Calculated properties

According to PBE, Gd2Mg3Au5 [R-3m] has a ΔE_f of -0.72 eV/atom.

At the r2SCAN level, CaRhIn [Pnma] shows a ΔE_f of -0.61 eV/atom.

According to r2SCAN+U, LiMg2Mn3O8 [Cm] has a ΔE_f of -2.34 eV/atom.

At the r2SCAN level, inverse perovskite Lu3InN shows a shear modulus of elasticity of 79.6 GPa and an elastic modulus (E) of 190 GPa.

According to r2SCAN, YMnTl [P-62m] has a ΔE_f of -0.29 eV/atom.

According to r2SCAN+D4, Si3(NH3)H3NBr6 [Cm] has a V/N of 22.7 A^3/atom.

According to r2SCAN+U, FrFeF3 [C2/m] has a V/N of 17.9 A^3/atom.

At the r2SCAN level, ErS2 [I4/mmm] shows a mass density of 6.66 g/cm³, an energy above the lowest-energy combination of other phases of 134 meV per atom and a density of states at the Fermi energy of 0.13 per eV per atom.

According to r2SCAN, RhNbO4 [Cmcm] has a V/N of 11.1 A^3/atom.

At the r2SCAN+U level, RbCrO2 [P63/mmc] shows a mass density of 5.41 g/cm³ and an energy above the lowest-energy combination of other phases of 17 meV per atom.

According to PBEsol, TlNbO3 [Ima2] has a V/N of 15.1 A^3/atom.

According to r2SCAN, Hf3BiN [Cmcm] (no spin) has a K_0 of 109 GPa.